First-principles data

## Y8CSe3S4 in R-3m, no. 166, La_Y defect (next to 3 S and 3 Se), 1 in 16
r2SCAN+D3(BJ)-ATM results
average DOS within approximately ±0.4 eV of the Fermi level: 0.337 states/eV per atom

## intermetallic ScZr9In2 in P4/mmm, no. 123
MS-B86bl results
average DOS within approximately ±0.4 eV of the Fermi level: 1.100 states/eV per atom